PBEsol on HSE06 geometries run on 3C-CSi, ruthenium on the silicon site, 3C polytype, charge +1, spin 1/2, about D2d symmetry, nucleus: C with 4 Si at 1.88 to 1.89 Å, 3.63 Å from the atom with the most spin, mean of 4 alike finished: isotropic ¹³C hyperfine coupling a = 2.17 MHz, axial ¹³C hyperfine coupling b (A∥ = a + 2b) = 1.16 MHz, net spin on the atom (in its Voronoi cell) = 0.008 electrons
r2SCAN on HSE06 geometries run on cubic diamond (C), manganese substitutional, charge 0, spin 1/2, about D2d symmetry, nucleus: C with 4 C at 1.54 Å, 3.57 Å from the atom with the most spin, mean of 2 alike (remark: in a test radical the isotropic part was over 25% off the all-electron value) finished: isotropic ¹³C hyperfine coupling a = 0.32 MHz, axial ¹³C hyperfine coupling b (A∥ = a + 2b) = 0.52 MHz